Calculated properties

formula; symmetry; functional; bulk modulus [GPa]
LaBN2; P-1; r²SCAN+rVV10; 133
VTa3C4; Pm-3m, No. 221; DFT (r2SCAN); 317
Ni3MnGe2; P21/m, No. 11; DFT (r2SCAN); 143
AlZnSbTe; R3m, No. 160; DFT (r2SCAN); 52
Co3Fe2; I4/mmm, No. 139; DFT (r2SCAN); 202
Nb7B6C3; Cmmm; DFT (r2SCAN); 296
AlTaGe; Fdd2, No. 43; DFT (r2SCAN); 159
monoclinic CoGe; -; DFT (r2SCAN); 169
TaBa2O4; I4/mmm, No. 139; DFT (r2SCAN); 124
tetragonal AlPt3; P4/mbm, No. 127; DFT (r2SCAN); 242
Co4FeMn3; P4/mmm, No. 123; DFT (r2SCAN); 205
Al3CuP2Se2; P-4m2, No. 115; DFT (r2SCAN); 82